* Li₄BaSrO₄ in C2/m: RPA@r2SCAN (remark: doubtful: it includes the strain energy of another functional's geometry) energy of mixing from Li2SrO2 and Li2BaO2 in the P-3m1 structure 11.60 meV/atom
* Zr₃MoRh₂ in P4/mmm, neutral molybdenum antisite on the zirconium site (8-fold site), 24-atom simulation cell, with respect to the elemental phases: SCAN (remark: doubtful: it includes the strain energy of another functional's geometry) formation energy 3.17 eV
* Pb₂Sn₂SeTe₃ (010) surface in C2/m, 4.4 Å thick layer: HISS ionization potential 5.04 eV
* CaMg₂MnSe₄ in Fmmm, neutral magnesium vacancy, 32-site supercell: DSH calculated widest gap near the Fermi level 2.027 eV, calculated gap between filled and empty levels 0.517 eV, net spin moment of the cell 2 μB, largest spin moment on one atom 4.651 μB
* MoFe₂Al (110) surface in Fm3̄m, 4.1 Å thick layer: r²SCAN (remark: not the ground state; doubtful) net magnetic moment 0.75 μB per atom
* Ta2NbMo5 in I4/mmm: SG4 (remark: doubtful: it includes the strain energy of another functional's geometry) formation energy -0.14 eV per atom
* GaAs in P42/mnm: HSE12s+SOC calculated band gap 1.22 eV [experiment: GaAs (zincblende, F-43m): band gap 1.43 eV]
* CaPd2SiP in I4mm, (100) surface, 6.2 Å film: HSE06 calculated band gap 0.00 eV
* LaSc₃Al₈ in Cm: r²SCAN lattice constant a 9.422 Å, lattice constant b 5.442 Å, lattice constant c 9.514 Å
* ScSbTe in I4/mmm, Se substituting for Te, 1 in 10: LDA (remark: doubtful: it includes the strain energy of another functional's geometry) substitution energy -0.37 eV
* HfZrN2O in I4mm, neutral Zr vacancy, 25-atom cell: vdW-DF-cx (remark: doubtful: the moment doesn't fit the electron count, so bands are partly filled on this k-mesh) net spin moment of the cell 3.238 μB, largest spin moment on one atom 0.507 μB
* TaCo (101̄0) surface in P6₃/mmc, 8.6 Å thick layer: mBEEF work function 4.48 eV